We ran r²SCAN+rVV10//rev-vdW-DF2 on H loss from cyclo[C(CHCH2)CCHCHCH]* to the surface, giving cyclo[C(CHCH2)CCCHCH]* + H*, on Ru(10-15) (remark: the same calculation in rev-vdW-DF2 missed its lab check) and found that its forward activation barrier from the adsorbed reactant is 0.85 eV.

We ran optB88-vdW//rev-vdW-DF2 on breakdown of CH2C already adsorbed on molybdenum (111) into CH2* and adsorbed C (remark: the same calculation in rev-vdW-DF2 missed its lab check) and found that its forward activation barrier from the adsorbed reactant is 0.93 eV.